HSE06 hybrid DFT predicts that Ga on As's site near the interface of Al2O3 on As-terminated GaAs(001) (1.5 Å into the GaAs from interface 2, the lower As-terminated (001) face of GaAs against Al2O3, at a site bonded to 1 Al + 1 As + 2 Ga) (remark: one site in one model; this method missed its lab check) has an E_t − E_v (-1/-2), GaAs of 0.87 eV, a trap depth below the GaAs conduction band edge, -1/-2 transition of 0.38 eV, an E_t − E_v (-1/-2), a-Al₂O₃ of 4.51 eV and an E_CBM(a-Al₂O₃) − ε(-1/-2) of 0.92 eV.